Calculated properties

CuInF4 (space group C2/m), (100) surface, 3.4 Å film; GGA-PBEsol (remark: doubtful); work function φ 5.8 eV
(0 0 1) tetragonal tungsten disilicide surface (space group No. 139), 15.7-Å-thick slab; rev-vdW-DF2; work function φ 4.7 eV [expt.: WSi2 (I4/mmm): work function = 4.7 eV (approximate mid-value of reported values)]
TiCrS4 (space group P2/m), sheet, 2 layers; rev-vdW-DF2; work function φ 6.1 eV
(1 1 0) LaPt2Si2 surface (space group No. 129), 8.5-Å-thick slab; r²SCAN; work function φ 4.0 eV
(11-20) hcp aluminum surface (space group No. 194), 5.7-Å-thick slab; LDA; work function φ 4.1 eV [expt.: Al (fcc, Fm-3m): work function = 4.19 eV]
(11-20) HfMoC surface (space group No. 156), 6.3-Å-thick slab; GGA-PBE; work function φ 3.4 eV
Ta4MoS10 (space group No. 8), two-dimensional crystal, N = 2 layers; PBE+D3(BJ); work function φ 5.9 eV
(0 0 1) WMo2Si6 surface (space group No. 71), 4.8-Å-thick slab; GGA-PBEsol; work function φ 4.8 eV
(0 0 1) rock-salt indium(III) nitride surface, 7.1-Å-thick slab; GGA-PBE; work function φ 4.3 eV
GeGaSbTe4 (space group No. 160), two-dimensional crystal, N = 2 layers; rVV10 (remark: doubtful); work function φ 5.0 eV
gold, (111)-oriented film, roughly 12 angstroms thick; GGA-PBE; work function φ 5.2 eV
WCrN2 (space group I4mm), (110) surface, 7.8 Å film; GGA-PBE (remark: doubtful); work function φ 4.0 eV